Simulation summary

Hf2CN [#123]; PET-MAD-S 1.6 (machine-learned potential); softest optical mode frequency at q = 0 (negative if unstable): 136.4 cm⁻¹
β-GaSe [#194], +1.12% shear strain between [1-100] and [0001]; PBE+D3(BJ); softest optical mode frequency at q = 0 (negative if unstable): 19.60 cm⁻¹
W2Cu3Co3 [Amm2]; PET-OMat-S (machine-learned potential); softest optical mode frequency at q = 0 (negative if unstable): 71.18 cm⁻¹
TiW [#221], +1% biaxial strain in the (001) plane, other dimensions held; PBE; softest optical mode frequency at q = 0 (negative if unstable): 230.0 cm⁻¹
ZnSiN2 [R3m]; PBE; softest optical mode frequency at q = 0 (negative if unstable): 182.1 cm⁻¹
LiBi [P4/mmm], at 1 GPa; PBE; softest optical mode frequency at q = 0 (negative if unstable): 192.8 cm⁻¹
InTe, isolated sheet; r²SCAN; softest optical mode frequency at q = 0 (negative if unstable): 31.50 cm⁻¹
MgCdS2 [#166], -2.4% uniaxial strain along [11-20]; PBE; softest optical mode frequency at q = 0 (negative if unstable): 104.8 cm⁻¹; ε_∞ (isotropic average): 6.878; orientationally averaged refractive index in the long-wavelength limit: 2.623
In2Al2P3Bi [#6]; PBEsol; softest optical mode frequency at q = 0 (negative if unstable): -29.13 cm⁻¹
CsGeClI2 [#123]; PET-MAD-S 1.6 (machine-learned potential); softest optical mode frequency at q = 0 (negative if unstable): -171.8 cm⁻¹
tetragonal CsO2; PBEsol; softest optical mode frequency at q = 0 (negative if unstable): 127.8 cm⁻¹
InN [Pa-3]; r²SCAN; softest optical mode frequency at q = 0 (negative if unstable): 74.47 cm⁻¹
InGa2PAs2 [P3m1], +1% uniaxial strain along [11-20]; PET-OMat-S (machine-learned potential); softest optical mode frequency at q = 0 (negative if unstable): 44.33 cm⁻¹
ScSnInC2 [#115]; PBE; softest optical mode frequency at q = 0 (negative if unstable): -39.30 cm⁻¹
K4ZrCO6 [Imm2]; CHGNet 0.3.0 (machine-learned potential); softest optical mode frequency at q = 0 (negative if unstable): 51.92 cm⁻¹
cubic perovskite BaZrO3; LDA; softest optical mode frequency at q = 0 (negative if unstable): 101.0 cm⁻¹; ε_∞ (isotropic average): 4.923; orientationally averaged refractive index in the long-wavelength limit: 2.219; optical birefringence (extraordinary minus ordinary): 0.000; vs measured: electronic permittivity = 4